Computed values

Task: estimate the r2SCAN result for Cu2AuIn (Pmmn, orthorhombic).
Answer: reflectance trough wavelength 510 nm and R at the reflectance dip 49 %

Task: estimate the r2SCAN result for ScTiNi2Sn2 (R3m, rhombohedral).
Answer: reflectance trough wavelength 580 nm and R at the reflectance dip 46 %

Task: estimate the r2SCAN result for Ag5As (Amm2, orthorhombic).
Answer: reflectance trough wavelength 720 nm and R at the reflectance dip 69 %

Task: estimate the r2SCAN result for Mg2CuIn (Amm2, orthorhombic).
Answer: reflectance trough wavelength 530 nm and R at the reflectance dip 73 %

Task: estimate the r2SCAN result for Y4Pd12Ga (Im-3m).
Answer: reflectance trough wavelength 700 nm and R at the reflectance dip 52 %

Task: estimate the r2SCAN+rVV10 result for MgBi2 (C2/m).
Answer: reflectance trough wavelength 420 nm and R at the reflectance dip 59 %

Task: estimate the r2SCAN result for Sc2Al (I4/mmm).
Answer: reflectance trough wavelength 480 nm and R at the reflectance dip 41 %

Q: What does r2SCAN give for Ti4Mn3Ru (Pmmm)?
A: The reflectance trough wavelength is 480 nm and the R at the reflectance dip is 48 %.